Compound  System  Functional  Remark  Result
aqueous-phase scission of the silicon–oxygen bond in Si(OH)F2-OSi(OH)3 (a molecular model for SiO2) by the OH⁻ ion  extra explicit waters: 3, etchant: 1 M, mechanism: associative  PBE0-D3(BJ)/SMD//B3LYP-D4  this method missed its lab check  ΔG_RC relative to isolated reactants (T = 25 °C) -53.5 kJ/mol; Gibbs free energy of the first transition state (Si-O bond formation and H transfer) relative to the separated reactants at 25 °C -10.5 kJ/mol; ΔG_IM relative to the sum of the isolated reactants (adduct intermediate, T = 25 °C) -61.6 kJ/mol; ΔG_TS2 relative to the free reactants (Si-O breaking, T = 25 °C) -8.6 kJ/mol; Gibbs free energy of the product complex relative to the separated reactants at 25 °C -54.4 kJ/mol
the aqueous cleavage of the Ge-H bond of GeH3-H by OH⁻  3 further explicit waters, etchant at 1 mol/L, associative path  LC-ωPBE-D3(BJ)/SMD//B3LYP-D4  this method missed its lab check  ΔG_RC relative to isolated reactants (T = 25 °C) 29.9 kJ/mol; Gibbs free energy at 25 °C of adduct intermediate Int1 referenced to the infinitely separated reactants 110.9 kJ/mol; G(INT2) − G(separated reactants) at 25 °C (bond broken, new group on the center) 116.2 kJ/mol; free energy of the third activated complex (H transfer) relative to the sum of the individual reactant free energies at 25 °C 118.6 kJ/mol; Gibbs free energy of the product complex relative to the separated reactants at 25 °C 20.1 kJ/mol
the aqueous cleavage of the Si-O bond of Si(OH)3-OB(OH)2 (a cluster model of borosilicate glass) by HF2⁻  3 further explicit waters, etchant at 1 mol/L, associative path  r2SCAN-D4/SMD//B3LYP-D4  this method missed its lab check  ΔG_RC relative to isolated reactants (T = 25 °C) -4.3 kJ/mol; ΔG‡(TS1) vs. separated reactants (Si–F formation, 25 °C) 27.8 kJ/mol; Gibbs free energy at 25 °C of adduct intermediate Int1 referenced to the infinitely separated reactants 12.5 kJ/mol; Gibbs free energy change from the isolated reactants to the second transition state (hydrogen transfer) at 25 °C 19.1 kJ/mol; relative free energy at 25 °C of the adduct formed as the second intermediate, with the sum of the isolated reactants set to zero 17.3 kJ/mol; Gibbs free energy of TS3 (Si-O bond cleavage) relative to the separated reactants at 25 °C 26.0 kJ/mol
Si–Ge bond oxidation in Si(GeH3)(OH)2-GeH3 (SiGe cluster model) by aqueous Cl2  extra explicit H2O: 3, etchant: 1 mol/L, mechanism: one-step oxidation  LC-ωPBE-D3(BJ)/SMD//B3LYP-D4  this method missed its lab check  ΔG_RC relative to isolated reactants (T = 25 °C) 15.6 kJ/mol; Gibbs energy at 25 °C of the activated complex (forming Si···Cl and Ge···Cl, breaking Si···Ge and Cl···Cl) minus that of the isolated reactants 90.6 kJ/mol; Gibbs free energy of the product complex relative to the separated reactants at 25 °C -361.2 kJ/mol
aqueous cleavage of the Si-Si bond of SiH2(OH)-SiH2BH3⁻ (a cluster model of boron-doped silicon) by OH⁻  extra explicit waters: 3, etchant: 1 M, mechanism: associative  LC-ωPBE-D3(BJ)/SMD//B3LYP-D4  this method missed its lab check; continuum solvation is poor at so high a charge  ΔG_RC relative to isolated reactants (T = 25 °C) 8.5 kJ/mol; Gibbs free energy of the first transition state (Si-O bond formation and H transfer) relative to the separated reactants at 25 °C 55.7 kJ/mol; Gibbs free energy at 25 °C of adduct intermediate Int1 referenced to the infinitely separated reactants 41.3 kJ/mol; G(TS2) − G(separated reactants) for the Si–Si bond-breaking step at 25 °C 107.3 kJ/mol; G(INT2) − G(separated reactants) at 25 °C (bond broken, new group on the center) 81.0 kJ/mol; free energy of the third activated complex (H transfer) relative to the sum of the individual reactant free energies at 25 °C 80.3 kJ/mol
reaction of the silicon oxynitride model cluster Si(NH2)3-OSiH3 with aqueous OH⁻ to break the Si–O bond  extra explicit waters: 3, etchant: 1 M, mechanism: associative  ωB97M-V/SMD//B3LYP-D4  this method missed its lab check  ΔG_RC relative to isolated reactants (T = 25 °C) 32.3 kJ/mol; Gibbs free energy of the first transition state (Si-O bond formation and H transfer) relative to the separated reactants at 25 °C 66.7 kJ/mol; ΔG_IM relative to the sum of the isolated reactants (adduct intermediate, T = 25 °C) 21.0 kJ/mol; ΔG_TS2 relative to the free reactants (Si-O breaking, T = 25 °C) 45.2 kJ/mol; Gibbs free energy of the product complex relative to the separated reactants at 25 °C -8.9 kJ/mol
oxidation in water of the germanium–hydrogen bond of GeH(GeH3)F-H, a cluster representing germanium, by H2O2  3 additional explicit water molecules, 1 M etchant, stepwise oxidation  LC-ωPBE-D3(BJ)/SMD//B3LYP-D4  this method missed its lab check  ΔG_RC relative to isolated reactants (T = 25 °C) 28.3 kJ/mol; ΔG_IM relative to the sum of the isolated reactants (adduct intermediate, T = 25 °C) 70.7 kJ/mol; TS2 free energy at 25 °C referenced to infinitely separated reactants (H-O bond making, Ge-H and O-O bond breaking) 163.8 kJ/mol; Gibbs free energy of the product complex relative to the separated reactants at 25 °C -358.2 kJ/mol
scission of the Si-N bond of Si(OH)3-NH2 (a Si3N4 model cluster) by HF2⁻ in aqueous solution  extra explicit waters: 3, etchant: 1 M, mechanism: associative  DLPNO-CCSD(T)/CBS//B3LYP-D4 plus ωB97M-V/SMD solvation  this method missed its lab check  ΔG_RC relative to isolated reactants (T = 25 °C) 15.3 kJ/mol; ΔG‡(TS1) vs. separated reactants (Si–F formation, 25 °C) 39.1 kJ/mol; ΔG_IM relative to the sum of the isolated reactants (adduct intermediate, T = 25 °C) -37.4 kJ/mol; ΔG_TS2 relative to the free reactants (Si-N breaking, T = 25 °C) -23.8 kJ/mol; Gibbs free energy of the product complex relative to the separated reactants at 25 °C -43.4 kJ/mol
aqueous reaction Si(OH)3-NH2 + H3PO4 + H3O⁺ (Si–N cleavage, silicon nitride cluster model)  extra explicit H2O: 3, etchant: 1 mol/L, preassociated, mechanism: associative  PBE0-D3(BJ)/SMD//B3LYP-D4  this method missed its lab check  ΔG_RC relative to isolated reactants (T = 25 °C) -27.0 kJ/mol; ΔG‡(TS1) vs. separated reactants (Si–O formation, 25 °C) -14.4 kJ/mol; ΔG_IM relative to the sum of the isolated reactants (adduct intermediate, T = 25 °C) -44.3 kJ/mol; free energy of the second transition state (Si–N bond breaking and hydrogen transfer) with respect to the isolated reactants at 25 °C -20.2 kJ/mol; Gibbs free energy of the product complex relative to the separated reactants at 25 °C -97.0 kJ/mol
the aqueous cleavage of the Si-O bond of Si(OH)3-OSi(OH)3 (a cluster model of SiO2) by OH⁻  3 further explicit waters, etchant at 1 mol/L, associative path  r2SCAN-D4/SMD//B3LYP-D4  this method missed its lab check  ΔG_RC relative to isolated reactants (T = 25 °C) -37.5 kJ/mol; Gibbs free energy of the first transition state (Si-O bond formation and H transfer) relative to the separated reactants at 25 °C 7.1 kJ/mol; ΔG_IM relative to the sum of the isolated reactants (adduct intermediate, T = 25 °C) -5.0 kJ/mol; ΔG_TS2 relative to the free reactants (Si-O breaking, T = 25 °C) 13.4 kJ/mol; Gibbs free energy of the product complex relative to the separated reactants at 25 °C -27.4 kJ/mol
Si-N bond breaking by H2O (aqueous, Si3N4 cluster model Si(NH2)2F-NHSiH3)  model with 2 extra explicit waters, reacting associatively in pure water  ωB97M-V/C-PCM//B3LYP-D4  this method missed its lab check  ΔG_RC relative to isolated reactants (T = 25 °C) 19.6 kJ/mol; ΔG‡(TS1) vs. separated reactants (Si–O formation, 25 °C) 41.0 kJ/mol; Gibbs free energy at 25 °C of adduct intermediate Int1 referenced to the infinitely separated reactants 40.5 kJ/mol; free energy of the second transition state (3 hydrogen transfers) with respect to the isolated reactants at 25 °C 69.2 kJ/mol; relative free energy at 25 °C of the adduct formed as the second intermediate, with the sum of the isolated reactants set to zero -23.8 kJ/mol; relative Gibbs energy of intermediate 3 (adduct, 25 °C, separated reactants = 0) 40.6 kJ/mol
Si nitride Si-N scission by HCl (Si(NH2)2F-NHSiH3 cluster, aqueous phase)  extra explicit H2O: 3, etchant: 1 mol/L, preassociated, mechanism: associative  ωB97M-V/C-PCM//B3LYP-D4  this method missed its lab check  ΔG_RC relative to isolated reactants (T = 25 °C) -24.4 kJ/mol; ΔG‡(TS1) vs. separated reactants (Si–O formation, 25 °C) -7.4 kJ/mol; Gibbs free energy at 25 °C of adduct intermediate Int1 referenced to the infinitely separated reactants -38.3 kJ/mol; Gibbs free energy change from the isolated reactants to the second transition state (hydrogen transfer) at 25 °C -1.5 kJ/mol; relative free energy at 25 °C of the adduct formed as the second intermediate, with the sum of the isolated reactants set to zero -27.2 kJ/mol; free energy of the third activated complex (H transfer) relative to the sum of the individual reactant free energies at 25 °C -22.9 kJ/mol
aqueous cleavage of the Si-O bond of Si(OSi(OH)3)2(OH)-OSi(OH)3 (a cluster model of SiO2) by F⁻  extra explicit waters: 3, etchant: 1 M, mechanism: associative  r2SCAN-D4/SMD//B3LYP-D4  this method missed its lab check  ΔG_RC relative to isolated reactants (T = 25 °C) -19.4 kJ/mol; ΔG‡(TS1) vs. separated reactants (Si–F formation, 25 °C) 23.3 kJ/mol; ΔG_IM relative to the sum of the isolated reactants (adduct intermediate, T = 25 °C) 16.0 kJ/mol; ΔG_TS2 relative to the free reactants (Si-O breaking, T = 25 °C) 42.5 kJ/mol; Gibbs free energy of the product complex relative to the separated reactants at 25 °C 1.8 kJ/mol
the aqueous cleavage of the Si-O bond of Si(OH)3-OSi(OSiH3)3 (a cluster model of SiO2) by HF  3 further explicit waters, etchant at 1 mol/L, associative path  PBE0-D3(BJ)/SMD//B3LYP-D4  this method missed its lab check  ΔG_RC relative to isolated reactants (T = 25 °C) 15.4 kJ/mol; first transition-state Gibbs energy referenced to infinitely separated reactants (silicon–fluorine bond formation and 3 hydrogen transfers, 25 °C) 63.0 kJ/mol; Gibbs free energy at 25 °C of adduct intermediate Int1 referenced to the infinitely separated reactants 16.5 kJ/mol; relative free energy at 25 °C of the adduct formed as the second intermediate, with the sum of the isolated reactants set to zero 30.2 kJ/mol; Gibbs energy ΔG at 25 °C of transition state 3 (silicon–oxygen bond cleavage accompanied by hydrogen transfer) referenced to infinitely separated reactants 45.1 kJ/mol; Gibbs free energy of the product complex relative to the separated reactants at 25 °C 9.5 kJ/mol
aqueous-phase splitting of the Ga(OH)2(H2O)-OZn(OH)(H2O)2 cluster at its Ga-O linkage by HF (model for IGZO, ITO and other In, Ga, Zn or Sn oxides)  microsolvated by 3 extra waters, 1 mol/L etchant, metal binds the entering ligand first  r2SCAN-D4/SMD//B3LYP-D4  this method missed its lab check; includes the metal's uptake of water; the metal may hold too few waters; forms with a further bridge, which can be much lower, were left out  ΔG_RC relative to isolated reactants (T = 25 °C) -32.1 kJ/mol; ΔG‡(TS1) vs. separated reactants (Ga–F formation, 25 °C) -6.3 kJ/mol; ΔG(separated reactants → intermediate) at 25 °C, with the bond still intact and a new ligand other than water on the metal -26.3 kJ/mol; ΔG_TS2 relative to the free reactants (Ga-O breaking, T = 25 °C) -5.0 kJ/mol; Gibbs free energy of the product complex relative to the separated reactants at 25 °C -19.6 kJ/mol
the aqueous cleavage of the Si-O bond of SiF3-OAs(OH)2 (a cluster model of arsenic-doped oxide) by water (helped by H3PO4)  3 further explicit waters, etchant at 1 mol/L, associative path  ωB97M-V/SMD//B3LYP-D4  this method missed its lab check  ΔG_RC relative to isolated reactants (T = 25 °C) 26.2 kJ/mol; ΔG‡(TS1) vs. separated reactants (Si–O formation, 25 °C) 27.6 kJ/mol; Gibbs free energy at 25 °C of adduct intermediate Int1 referenced to the infinitely separated reactants 17.8 kJ/mol; Gibbs free energy change from the isolated reactants to the second transition state (hydrogen transfer) at 25 °C 40.0 kJ/mol; relative free energy at 25 °C of the adduct formed as the second intermediate, with the sum of the isolated reactants set to zero 13.8 kJ/mol; free energy of the third activated complex (H transfer) relative to the sum of the individual reactant free energies at 25 °C 34.8 kJ/mol
scission of the Si-N bond of Si(NH2)F2-N(SiH3)2 (a Si3N4 model cluster) by OH⁻ in aqueous solution  extra explicit waters: 3, etchant: 1 M, mechanism: associative  ωB97M-V/SMD//B3LYP-D4  this method missed its lab check  ΔG_RC relative to isolated reactants (T = 25 °C) 30.1 kJ/mol; Gibbs free energy of the first transition state (Si-O bond formation and H transfer) relative to the separated reactants at 25 °C 45.1 kJ/mol; Gibbs free energy at 25 °C of adduct intermediate Int1 referenced to the infinitely separated reactants -52.2 kJ/mol; free energy of the second transition state (2 hydrogen transfers) with respect to the isolated reactants at 25 °C -12.3 kJ/mol; relative free energy at 25 °C of the adduct formed as the second intermediate, with the sum of the isolated reactants set to zero -13.4 kJ/mol; Gibbs energy at 25 °C of the third activated complex (formation of the Si–O bond and transfer of hydrogen) taking the separated reactants as zero 10.1 kJ/mol
reaction Si(OH)2F-OSi(OH)3 + CH3COOH (aq, Si-O cleavage, SiO2 cluster model)  extra explicit waters: 3, etchant: 1 M, mechanism: associative  ωB97M-V/C-PCM//B3LYP-D4  this method missed its lab check  ΔG_RC relative to isolated reactants (T = 25 °C) 5.5 kJ/mol; ΔG‡(TS1) vs. separated reactants (Si–O formation, 25 °C) 35.4 kJ/mol; Gibbs free energy at 25 °C of adduct intermediate Int1 referenced to the infinitely separated reactants 34.3 kJ/mol; Gibbs free energy change from the isolated reactants to the second transition state (hydrogen transfer) at 25 °C 77.8 kJ/mol; relative free energy at 25 °C of the adduct formed as the second intermediate, with the sum of the isolated reactants set to zero 71.1 kJ/mol; Gibbs free energy of TS3 (Si-O bond cleavage) relative to the separated reactants at 25 °C 78.0 kJ/mol
Si–Si bond-breaking reaction between OH⁻ and Si(SiH3)(SnH3)(OH)-SiH3, a cluster model for SiGeSn, in water  extra explicit waters: 3, etchant: 1 M, mechanism: associative  LC-ωPBE-D3(BJ)/SMD//B3LYP-D4  this method missed its lab check  ΔG_RC relative to isolated reactants (T = 25 °C) -13.7 kJ/mol; Gibbs free energy of the first transition state (Si-O bond formation and H transfer) relative to the separated reactants at 25 °C 35.9 kJ/mol; Gibbs free energy at 25 °C of adduct intermediate Int1 referenced to the infinitely separated reactants 33.6 kJ/mol; G(INT2) − G(separated reactants) at 25 °C (bond broken, new group on the center) 24.7 kJ/mol; free energy of the third activated complex (H transfer) relative to the sum of the individual reactant free energies at 25 °C 24.8 kJ/mol; Gibbs free energy of the product complex relative to the separated reactants at 25 °C -79.9 kJ/mol
the aqueous oxidation of the Si-H bond of SiH(GeH3)2-H (a cluster model of SiGe) by peracetic acid  3 further explicit waters, etchant at 1 mol/L, one-step oxidation  LC-ωPBE-D3(BJ)/SMD//B3LYP-D4  this method missed its lab check  ΔG_RC relative to isolated reactants (T = 25 °C) 20.9 kJ/mol; activation free energy ΔG‡ with respect to the isolated reactants for Si–H/O–O cleavage and Si–O/H–O formation with 2 H transferred at 25 °C 163.9 kJ/mol; Gibbs free energy of the product complex relative to the separated reactants at 25 °C -390.5 kJ/mol
aqueous cleavage of the Si-O bond of Si(OH)2-O in the ring Si(OH)2O(SiH2O)3 (a cluster model of SiO2) by water (helped by H3PO4)  extra explicit waters: 3, etchant: 1 M, mechanism: associative  PBE0-D3(BJ)/SMD//B3LYP-D4  this method missed its lab check  ΔG_RC relative to isolated reactants (T = 25 °C) 15.7 kJ/mol; Gibbs free energy at 25 °C of adduct intermediate Int1 referenced to the infinitely separated reactants 86.7 kJ/mol; relative free energy at 25 °C of the adduct formed as the second intermediate, with the sum of the isolated reactants set to zero 92.4 kJ/mol; Gibbs free energy of TS3 (Si-O bond cleavage) relative to the separated reactants at 25 °C 94.5 kJ/mol; Gibbs free energy of the product complex relative to the separated reactants at 25 °C 19.2 kJ/mol
aqueous reaction in which water, with the aid of H3PO4, breaks the Si-Cl bond on post-halogen-etch silicon (modeled as the cluster Si(SiH3)3-Cl)  extra explicit waters: 3, etchant: 1 M, mechanism: associative  LC-ωPBE-D3(BJ)/SMD//B3LYP-D4  this method missed its lab check  ΔG_RC relative to isolated reactants (T = 25 °C) 31.0 kJ/mol; ΔG‡(TS1) vs. separated reactants (Si–O formation, 25 °C) 39.8 kJ/mol; ΔG_IM relative to the sum of the isolated reactants (adduct intermediate, T = 25 °C) 37.7 kJ/mol; free energy of the second transition state (Si–Cl bond breaking and hydrogen transfer) with respect to the isolated reactants at 25 °C 34.6 kJ/mol; Gibbs free energy of the product complex relative to the separated reactants at 25 °C 4.1 kJ/mol
the aqueous cleavage of the Si-C bond of Si(OH)3-C(SiH3)3 (a cluster model of SiC or SiCO) by F⁻  3 further explicit waters, etchant at 1 mol/L, associative path  ωB97M-V/SMD//B3LYP-D4  this method missed its lab check  ΔG_RC relative to isolated reactants (T = 25 °C) 5.9 kJ/mol; ΔG‡(TS1) vs. separated reactants (Si–F formation, 25 °C) 44.6 kJ/mol; ΔG_IM relative to the sum of the isolated reactants (adduct intermediate, T = 25 °C) 38.7 kJ/mol; relative free energy of TS2 at 25 °C (Si-C cleavage and H transfer, separated reactants taken as zero) 77.0 kJ/mol; Gibbs free energy of the product complex relative to the separated reactants at 25 °C -45.7 kJ/mol
aqueous cleavage of the Si-O bond of Si(CH3)-O at a corner of the cage Si4O6, whose other corners bear H (a cluster model of a low-k organosilicate) by H3PO4  extra explicit waters: 3, etchant: 1 M, mechanism: associative  ωB97M-V/C-PCM//B3LYP-D4  this method missed its lab check  ΔG_RC relative to isolated reactants (T = 25 °C) 36.4 kJ/mol; ΔG_IM relative to the sum of the isolated reactants (adduct intermediate, T = 25 °C) 68.4 kJ/mol; G(TS2) − ΣG(isolated reactants) for Si–O bond breaking with 2 H transfers at 25 °C 78.0 kJ/mol; Gibbs free energy of the product complex relative to the separated reactants at 25 °C -48.8 kJ/mol